First-principles data

Formula; Symmetry; System; Functional; Surface energy [J/m²]
Ba₂Sr₂Ca₃(010); P-1, No. 2; slab thickness = 17.0 Å; r2SCAN meta-GGA; 0.4
LiNbO3-type MgTiO₃(11-20); -; slab thickness = 7.6 Å; MACE-MPA-0+D3(BJ) (machine-learned potential); 1.7